Simulation summary

a-Si3N4 with 4.3 NH2/nm² and 4.3 NH/nm², bis(tert-butylimido)bis(dimethylamido)molybdenum adsorbed on a full inhibitor layer of butanal (bound by butanal → C4H8O*; 0.9 per nm²), 1.16 nm² cell by ωB97M-V//r2SCAN+rVV10 (remark: not checked against measurements; crowded by its periodic images; one patch of a glass that a learned potential made; the slab has a lower form) => energy of molecular adsorption, with negative values meaning bound -1.40 eV